Simulation summary

Cr3Cl5F [Cmmm] was studied in r²SCAN+U+rVV10, where its electron mass parallel to the c-axis equals 1.6 m_e.
Within r2SCAN meta-GGA, Fr3(SO4)2 [C2/m] is found to have an effective electron mass at 4° to the c direction of 5.2 m_e and an electron effective mass at 4° from the normal to the bc plane of 46 m_e.
FeTiSbO6 [P-31c] was studied in r²SCAN+U, where its me* (∥ ab) equals 3.0 m_e.
Within r²SCAN+rVV10, Li2ZnSiTe4 [I-4] is found to have a me* (∥ ab) of 0.87 m_e and an electron mass parallel to the c-axis of 0.62 m_e.
ZnNiGeO4 [Cmcm] was studied in r²SCAN+U, where its electron mass parallel to the c-axis equals 0.27 m_e, its conduction-band effective mass along b equals 0.31 m_e and its electron effective mass me* along the a direction equals 0.34 m_e.
MgNiMnF6 [P-31c] was studied in r²SCAN+U, where its me* (∥ ab) equals 22 m_e and its electron mass parallel to the c-axis equals 12 m_e.
C12H9ClFNO3 [P-1] was studied in r²SCAN+rVV10, where its electron effective mass at 9° from the a axis equals 1.6 m_e and its electron effective mass along a direction 19° from [10−1] equals 2.5 m_e.
Cs2KAu3As2 [R-3m] was studied in r²SCAN+rVV10, where its me* (∥ ab) equals 0.51 m_e and its electron mass parallel to the c-axis equals 1.7 m_e.
Within r²SCAN+rVV10, C19H17Cl2PPd [P-1] is found to have an electron effective mass along a direction 4° from [111] of 4.7 m_e and an electron effective mass along a direction 3° from [11−1] of 5.2 m_e.
LiErO2 [P2_1/c] was studied in r2SCAN meta-GGA, where its electron effective mass along a direction 7° from [10−1] equals 0.38 m_e, its conduction-band effective mass along b equals 0.53 m_e and its electron effective mass along a direction 8° from [101] equals 0.54 m_e.
Within r²SCAN+rVV10, C12H16Br2CuN4O2 [P-1] is found to have an electron effective mass at 28° from the normal to the bc plane of 27 m_e.
Within r²SCAN+rVV10, C7H7NO5 [P21/c] is found to have an electron effective mass me* along the a direction of 2.2 m_e and a conduction-band effective mass along b of 2.7 m_e.
Within r²SCAN+rVV10, Sr4SbPO [I4mm] is found to have a me* (∥ ab) of 0.22 m_e and an electron mass parallel to the c-axis of 0.96 m_e.
Within r²SCAN+rVV10, CsNa3I4 [Cmmm] is found to have an electron effective mass me* along the a direction of 0.32 m_e, an electron mass parallel to the c-axis of 0.33 m_e and a conduction-band effective mass along b of 0.33 m_e.
Within r²SCAN+U, NaMgMn2O4 [P-1] is found to have an electron effective mass along a direction 11° from [101] of 1.5 m_e, a conduction-band effective mass at 7° to the b direction of 4.2 m_e and an electron effective mass at 30° from the a axis of 47 m_e.
Rb2ScF5 [C2/m] was studied in r2SCAN meta-GGA, where its conduction-band effective mass along b equals 2.1 m_e.
FeAl2Se3S [P1] was studied in r2SCAN meta-GGA, where its effective electron mass at 24° to the c direction equals 3.0 m_e and its conduction-band effective mass at 2° to the b direction equals 6.8 m_e.
Within r²SCAN+rVV10, RbPuI4 [C2/m] is found to have a conduction-band effective mass along b of 2.5 m_e.
Rb2YbCdAs2 [P-4m2] was studied in r²SCAN+rVV10, where its me* (∥ ab) equals 0.56 m_e and its electron mass parallel to the c-axis equals 0.71 m_e.
Within r2SCAN meta-GGA, Na3PO4 [Pmn2_1] is found to have a conduction-band effective mass along b of 0.51 m_e, an electron effective mass me* along the a direction of 0.53 m_e and an electron mass parallel to the c-axis of 0.54 m_e.
Na7Ga2P5 [P2_1/m] was studied in r2SCAN meta-GGA, where its conduction-band effective mass along b equals 0.21 m_e, its electron effective mass along [10−1] equals 0.87 m_e and its electron effective mass along a direction 3° from [101] equals 2.4 m_e.
TlHgV2Br8 [P1] was studied in r²SCAN+U+rVV10, where its electron effective mass along a direction 16° from [01−1] equals 1.0 m_e, its electron effective mass along a direction 11° from [1−1−1] equals 3.8 m_e and its electron effective mass at 8° from the a axis equals 7.5 m_e.
Within r²SCAN+rVV10, C9H8O4S [P-1] is found to have an electron effective mass me* along the a direction of 1.3 m_e and an effective electron mass at 10° to the c direction of 8.6 m_e.
LiMnHP2O7 [P-1] was studied in r²SCAN+U, where its electron effective mass along a direction 13° from [11−1] equals 0.53 m_e, its electron effective mass along a direction 17° from [1−1−1] equals 0.59 m_e and its electron effective mass along a direction 13° from [101] equals 0.60 m_e.